First-principles data

The Bi_Te defect in NaAlSTe (space group Pmm2) (1 out of 8) was studied in DFT (PBE), where its total spin magnetic moment of the cell equals 0.926 Bohr magnetons and its largest single-site spin moment (m_max) equals 0.644 Bohr magnetons.
Within DFT-LDA, RbKNiF6 (space group F-43m) is found to have an atomic volume of 14.0 Å3/atom.
Within DFT (PBE), the neutral Vac_C defect (site 2 of 3) in SnSi5C6 (space group P31m) (36-atom host supercell, chemical potentials taken from the elemental phases) is found to have an E_form of 3.54 eV.
Within DFT (PBE), the α-titanium (11-20) surface (8.7 Å thick film) (remark: doubtful) is found to have a density of states within about 0.2 eV of the Fermi energy of 1.026 states/eV per atom.